First-principles data

β-disodium disulfide, (11-20) slab, thickness t = 11.2 Å by r2SCAN -> mean nearest-neighbor separation 2.462 angstrom, separation of the film's two opposite outermost atomic planes 8.825 angstrom, smallest interatomic separation 2.147 angstrom
ordered LaGa0.5Al0.5O3 (R-3), Hg dopant on a Ga site, 1/4 substitution by vdW-DF-C09 -> net spin magnetic moment per cell 1 Bohr magnetons, largest atomic spin magnetic moment 0.162 Bohr magnetons
ordered Hf0.2Zr0.8O2 (I4/m), Nb dopant on a Hf site, 1/4 substitution by HSE03 -> computed maximum gap around the Fermi energy 2.334 eV, computed highest occupied to lowest unoccupied eigenvalue gap 1.556 eV, net spin magnetic moment per cell 1 Bohr magnetons, largest atomic spin magnetic moment 0.581 Bohr magnetons
platinum palladium silicide PtPdSi2 (Pmn21), (100) slab, thickness t = 7.1 Å by PBE -> vacuum work function 4.68 eV
chromium(III) tantalate (CrTaO4) (Cmmm) by PET-OMat-S (machine-learned potential) (remark: without LO-TO splitting) -> maximum zone-center phonon frequency (no LO-TO splitting) 791 1/cm
Na3Cl2Br (I4/mmm), (110) slab, thickness t = 11.4 Å by WC (remark: doubtful: it includes the strain energy of another functional's geometry) -> specific surface energy 0.13 J/m²
platinum ditelluride (PtTe2) (P-3m1), neutral Pt vacancy defect, 27-atom supercell, Pt-rich conditions by PET-OMat-S (machine-learned potential) -> formation energy E_f 2.47 eV
TiSnS3Se (P3m1), neutral Sn interstitial, 24-atom cell by PBE+D3(BJ) -> largest displacement of a host atom 0.414 angstrom